Calculated properties

With r²SCAN, we obtain for As2GePd7 (I4/mmm) an interband ε2 at 3 eV of 11 and an interband ε2 at 5 eV of 6.2.